Calculated properties

At the PET-OMAD-S+D3(BJ) (machine-learned potential) level, ScSbSe3 in P21/m (+1% uniaxial strain along [100]) shows an energy relative to the unstrained cell of 0.465 meV/atom and a uniaxial stress, positive in tension of 0.611 GPa.
According to PET-OMAD-S (machine-learned potential), Cu₂ZnSnSe₄ in No. 121 (+1% biaxial strain in the (110) plane) has an energy relative to the unstrained cell of 1.575 meV/atom and a mean in-plane stress, positive in tension of 1.089 GPa.
At the PBEsol+D3 level, ZnInAsSe in No. 160 (-1% biaxial strain in the (0001) plane) shows an energy relative to the unstrained cell of 1.920 meV/atom and a mean in-plane stress, positive in tension of -1.232 GPa.
At the PET-OMat-S (machine-learned potential) level, BaPt2As in I-42d (-3% uniaxial strain along [110], other dimensions held) shows an energy relative to the unstrained cell of 5.409 meV/atom and a uniaxial stress, positive in tension of -2.127 GPa.
According to r2SCAN+rVV10, SnTe in R-3m (+1.5% biaxial strain in the (0001) plane) has an energy relative to the unstrained cell of 3.559 meV/atom and a mean in-plane stress, positive in tension of 1.121 GPa.
According to PET-OMAD-S (machine-learned potential), Ga₃AlP₂Sb₂ in No. 160 (+2.4% uniaxial strain along [11-20]) has an energy relative to the unstrained cell of 3.298 meV/atom and a uniaxial stress, positive in tension of 1.824 GPa.
According to BEEF-vdW, zinc-blende HgSe in F-43m (+2% biaxial strain in the (110) plane, other dimensions held) has an energy relative to the unstrained cell of 6.205 meV/atom and a mean in-plane stress, positive in tension of 1.506 GPa.
At the GFN1-xTB (tight binding) level, SnSi₅ in No. 119 (+2.4% uniaxial strain along [110]) shows an energy relative to the unstrained cell of 3.160 meV/atom and a uniaxial stress, positive in tension of 1.853 GPa.
According to r2SCAN+D3(BJ), α-quartz GeO₂ (+3% biaxial strain in the (0001) plane, other dimensions held) has an energy relative to the unstrained cell of 6.290 meV/atom and a mean in-plane stress, positive in tension of 2.385 GPa.
At the vdW-DF2 level, NiAs-type BaO (+1% biaxial strain in the (10-10) plane) shows an energy relative to the unstrained cell of 1.533 meV/atom and a mean in-plane stress, positive in tension of 1.213 GPa.
According to PBEsol+D3(BJ), Cu₂Bi₂O₂SSe in No. 99 (+2.4% uniaxial strain along [001]) has an energy relative to the unstrained cell of 1.901 meV/atom and a uniaxial stress, positive in tension of 1.717 GPa.
According to r²SCAN, In₃GaP₂Sb₂ in No. 5 (+3% biaxial strain in the (100) plane) has an energy relative to the unstrained cell of 12.45 meV/atom and a mean in-plane stress, positive in tension of 2.256 GPa.